r2SCAN gives an O atom (bonded to 2 Ga and 2 Zn; 3.20 Å from the defect) at an O vacancy holding two H (charge 0; as two H on metals; the missing O was bonded to 1 In, 1 Ga and 2 Zn; nearest metals Ga at 1.8 Å, Zn at 2.0 Å, In at 2.2 Å, Zn at 2.3 Å and In at 3.6 Å) in InGaZnO4 quenched into the amorphous state at 270 K ps⁻¹ (remark: such values missed their lab check; a learned potential made the glass) an electric quadrupole coupling constant C_Q of the O-17 nucleus of 4.65 MHz and a quadrupolar asymmetry parameter η_Q of 0.84.